La2CoGeO6 in P21/c was studied in r2SCAN+U, where its La-projected ⟨ωph⟩ equals 131 1/cm, its Co-projected ⟨ωph⟩ equals 219 1/cm, its Ge-projected ⟨ωph⟩ equals 281 1/cm and its O-projected ⟨ωph⟩ equals 402 1/cm. rock-salt YP in Fm-3m was studied in r²SCAN, where its Y-projected ⟨ωph⟩ equals 150 1/cm and its P-projected ⟨ωph⟩ equals 260 1/cm. Ca2N2S in C2/c was studied in r²SCAN, where its mean vibrational frequency equals 298 1/cm, its Debye characteristic temperature from the first moment of the phonon spectrum equals 573 K, its largest frequency gap in the phonon band structure equals 1025 1/cm, its phonon zero-point energy EZP equals 55.5 meV per atom and its specific heat capacity at constant volume cV (T = 298 K) equals 0.756 J/g·K. Within r²SCAN, CdSiAsP in I212121 is found to have a Cd-projected ⟨ωph⟩ of 100 1/cm, a Si-projected ⟨ωph⟩ of 341 1/cm, an As-projected ⟨ωph⟩ of 181 1/cm and a P-projected ⟨ωph⟩ of 293 1/cm.